PBE0-D3(BJ) gives the gas-phase reaction Y(iBu)Cl2 → YCl2 + iBu a Y-C distance to the leaving ligand in the reactant of 2.286 Å, a total Wiberg-Mayer bond order to the leaving ligand of 0.77, a relaxed force constant of the bond that breaks of 168 N/m, a Bader charge on the leaving ligand in the reactant of -0.57 e and an electronic dissociation energy to unrelaxed fragments of 319 kJ/mol.